1. Si(100)-(2×1), with one H on each dimer atom, reaction Si-H* + MoO2Cl2 → Si-Cl* + MoHO2Cl, 1.18 nm² cell: HSE06-D3(BJ)//r2SCAN+rVV10 (remark: r2SCAN+rVV10 missed its lab check on barriers; a lower, reacted state exists) activation barrier relative to the adsorbed state 0.95 eV
2. hydroxylated α-cristobalite SiO2(101) with 4.9 single silanols per nm², reaction O-WF5* + H2O2 → O-WF4(OOH)* + HF (co-reactant's ligand exchange; following O-H* + WF6 → O-WF5* + HF; the grafted W is bonded to one O of the surface), cell cross-section 1.63 nm² parallel to the surface: HSE06-D3(BJ)//r2SCAN+rVV10 (remark: r2SCAN+rVV10 missed its lab check on barriers; a lower path may exist) E_a from the adsorbed state 1.05 eV, E_TS relative to separated reactants 0.32 eV, barrier for the back reaction of the adsorbed products 0.03 eV, overall energy barrier including desorption (largest rise from any state to a later one) 1.05 eV